First-principles data

formula  space group  system  theory  remark  result
oxygen vacancy in amorphous In–Ga–Zn–O (In:Ga:Zn = 1:2:1)  -  171-atom cell, configuration 5  DD-PBE0 + transition-state theory with r2SCAN prefactors  a learned potential made the glass; not checked against measurements; corrected for the glass's own relaxation  base-10 logarithm of the defect diffusivity in cm²/s at 100 °C in the +2 charge state -23.2; base-10 logarithm of the defect diffusivity in cm²/s at 200 °C in the +2 charge state -18.4; base-10 logarithm of the defect diffusivity in cm²/s at 300 °C in the +2 charge state -15.4; base-10 logarithm of the defect diffusivity in cm²/s at 400 °C in the +2 charge state -13.2
HfO$_2$/SiO$_2$ (IL)/Si(110)  -  Si dangling bond (backed by three Si, a centre of the Pb family) (charge +1; 1.1 Å into the Si from the Si/SiO2 interface at the channel's upper face; nearest its centre are Si at 0.0 Å, Si at 2.3 Å and Si at 2.3 Å) in a stack  PBEsol on HSE06 geometries  atoms' shifts narrowly missed their lab check; one small model of the interface  initial-state Si 2p BE shift due to the defect for the atom with the lower of 2 distinct values 4.1 Å from its center 0.23 eV; initial-state Si 2p BE shift due to the defect for the atom with the higher of 2 distinct values 4.1 Å from its center 0.33 eV
adsorbate-free anatase TiO$_2$(101)  -  reaction MoO2Cl2 → MoO2Cl* + Cl* (dissociative adsorption), periodic surface cell, 1.16 nm²  transition-state theory on r2SCAN+rVV10  this method missed its lab check on barriers; a lower path may exist  log10 of the surface reaction rate constant in s⁻¹, starting from the adsorbed state, at 100 °C 10.0; log10 of the surface reaction rate constant in s⁻¹, starting from the adsorbed state, at 200 °C 10.5; log10 of the surface reaction rate constant in s⁻¹, starting from the adsorbed state, at 300 °C 10.8; log10 of the surface reaction rate constant in s⁻¹, starting from the adsorbed state, at 400 °C 11.0
Si–Si scission by aqueous NH$_4$⁺/HF$_2$⁻ in SiH$_2$(SiH$_3$)-SiH$_3$ (Si cluster model)  -  with 3 extra water molecules treated explicitly, 1 mol L⁻¹ preassembled etchant, via an associative pathway  r2SCAN-D4/SMD//B3LYP-D4  this method missed its lab check  Gibbs energy of activation at 25 °C taken as the largest increase from the reactants or any preceding minimum 106.5 kJ/mol; log10(k$_{Eyring}$/s⁻¹) per bond at 25 °C with 1 mol/L pre-associated etchant -5.9
bare W(110) versus amorphous Si$_3$N$_4$ with surface densities of 4.3 nm⁻² NH$_2$ and 4.3 nm⁻² NH  -  initial uptake of MoF6 with no inhibitor, at 10 Pa precursor  transition-state theory on r2SCAN+rVV10 (no better than guessing on published processes)  this method missed its lab check on sticking probabilities; first steps on ideal surfaces, not a film's selectivity; one patch of a glass that a learned potential made; the slab has a lower form; this approach missed its lab check on selectivity; uptake on W(110) may be too high  log10 uptake rate on W(110) minus log10 uptake rate on Si$_3$N$_4$ at 250 °C 0.2; log10 uptake rate on W(110) minus log10 uptake rate on Si$_3$N$_4$ at 400 °C 1.0; log10 uptake rate on W(110) minus log10 uptake rate on Si$_3$N$_4$ at 550 °C 1.7
SiO2 on the polar faces of GaN  -  Ga atom (bonded to 1 H at 1.74 Å and 4 N at 1.97 to 2.08 Å; bonded to the added H; 1.2 Å into the GaN from the interface at the N face (000-1) of GaN) at interstitial H (charge -1; 2.0 Å into the GaN from the interface at the N face (000-1) of GaN) in a stack  HSE06  one small model of the interface  ground-state intrinsic atomic orbital charge q$_{IAO}$ of Ga 0.80 e
low-density non-crystalline InGaZnO$_4$ (mass density 5.53 g/cm³)  -  O atom (bonded to 1 In, 1 Ga and 1 Zn at 1.84 to 2.10 Å), pristine structure from quench run 3  HSE06 on r2SCAN geometries  such values missed their lab check; a learned potential made the glass  nuclear quadrupole coupling constant C_Q of ¹⁷O 5.83 MHz
cubic diamond (C)  -  Mg$_{C}$-N$_{C}$ pair, defect charge +1, point group C3v  HSE06 at r2SCAN's lattice  -  average N–C bond length over 3 bonds to the defect N 1.484 angstrom
α-quartz SiO$_2$  P3$_2$21, No. 154  Al$_{Si}$-B$_{Si}$ pair, charge -1, spin 1/2, about C1 symmetry, nucleus: B with 4 O at 1.43 to 1.53 Å, part of the defect, 1.53 Å from the atom with the most spin  DD-PBE0 on HSE06 geometries  HSE06, which gave the structure, may spread the hole too far  ¹¹B isotropic HFCC -17.5 MHz; A$_{dip}$(¹¹B) (A∥ = A$_{iso}$ + 2A_dip) 3.58 MHz; C$_Q$(¹¹B) 1.10 MHz; spin density integrated over the atom's Voronoi cell -0.013 electrons
O vacancy decorated with SH near the interface of amorphous Al$_2$O$_3$ on amorphous InGaZnO$_4$  -  in the amorphous InGaZnO$_4$, 0.2 Å away from interface 1  r²SCAN  one site in one model; one charge is only metastable; the glass itself may hold the carrier; the passivant doesn't stay bonded at the defect; the same calculation in HSE06 missed its lab check  E$_t$ − E$_v$ (+3/+2), a-InGaZnO$_4$ 1.56 eV
Ru(0001) with its terrace covered by 4.0 F per nm²  -  etch step *RuF4 + *F → RuF5(g) (the Ru is an adatom, and takes F from the terrace), 1.01 nm^2 surface supercell  rev-vdW-DF2//r2SCAN+rVV10  not checked against measurements; the open-shell product is less sure  desorption energy (E$_{des}$) of the gas-phase product 4.23 eV; desorption energy of the gaseous product from its lowest adsorbed form found 4.30 eV
B/Lu co-substituted wurtzite AlN with cation-site fractions of 16.7% B and 16.7% Lu  -  fully relaxed Al$_{32}$B$_8$Lu$_8$N$_{48}$ supercell, one special quasi-random structure  r²SCAN  -  stiffened longitudinal acoustic velocity along c 7.77 km s⁻¹